We ran r2SCAN+rVV10 on LaAgSb2 (space group P4/nmm, tetragonal) and found that its transport spin polarisation Pt (negative for minority spin) is 0.0 %, its vF (rms) is 9.67 10⁵ m/s, its ħω_p (minimum over directions) is 1.03 eV, its ρλ product is 27.6 10⁻¹⁶ Ω m², its ρλ figure of merit along the optimum axis is 18.9 10⁻¹⁶ Ω m² and its resistivity × electron MFP, worst axis is 374.3 10⁻¹⁶ Ω m².
When Rh3Ga5 (space group P-1, triclinic) is calculated with r2SCAN+rVV10, the transport spin polarisation Pt (negative for minority spin) is 0.0 %, the vF (rms) is 2.80 10⁵ m/s, the ħω_p (minimum over directions) is 1.65 eV, the ρλ product is 46.9 10⁻¹⁶ Ω m², the ρλ figure of merit along the optimum axis is 39.5 10⁻¹⁶ Ω m² and the resistivity × electron MFP, worst axis is 59.9 10⁻¹⁶ Ω m².